Computed values

Calculations on InSn in Pm-3m with DFT-PBEsol yield a density of states within about 0.2 eV of the Fermi level of 0.511 states/eV per atom, a mean Fermi velocity of 13.35 10⁵ m/s, an elastic constant C11 of 40.64 GPa, an elastic constant C12 of 55.38 GPa and an elastic constant C44 of 15.06 GPa.
With rev-vdW-DF2, we obtain for WMoBi2Br2 (tungsten molybdenum bismuth bromide) in P-6m2, no. 187 a density of states within about 0.2 eV of the Fermi level of 1.039 states/eV per atom, a spin polarisation near the Fermi level of 14.04 % and a largest spin moment on one atom of 0.439 μB.
Calculations on HfTi3Si4 (hafnium titanium silicide) in Pm, no. 6 (ε_biax = +1% in the (001) plane) with DFT-PBE yield a density of states within about 0.2 eV of the Fermi level of 0.291 states/eV per atom.
With DFT (r2SCAN), we obtain for CoPtAgAl intermetallic in F-43m, no. 216 (with the lattice vectors of RuPtAgAl) a density of states within about 0.2 eV of the Fermi level of 0.408 states/eV per atom, a mean Fermi velocity of 8.206 10⁵ m/s, a spin polarisation near the Fermi level of -24.59 % and a largest spin moment on one atom of 1.819 μB.
Calculations on copper(II) selenide in P42/mmc, no. 131 with DFT-PBEsol yield a density of states within about 0.2 eV of the Fermi level of 0.335 states/eV per atom and a mean Fermi velocity of 7.710 10⁵ m/s.
Calculations on Ir3Cu5 intermetallic in Cmm2, no. 35 with DFT-PBEsol yield a density of states within about 0.2 eV of the Fermi level of 0.701 states/eV per atom.
Calculations on NaInHf2Se6 (sodium indium hafnium selenide) in Amm2, no. 38 (at a pressure of 4 GPa) with DFT-PBEsol (remark: doubtful) yield a density of states within about 0.2 eV of the Fermi level of 0.167 states/eV per atom.
With DFT-PBE, we obtain for L12 Fe3Pd in Pm-3m a density of states within about 0.2 eV of the Fermi level of 1.041 states/eV per atom, a spin polarisation near the Fermi level of -73.79 % and a largest spin moment on one atom of 2.727 μB.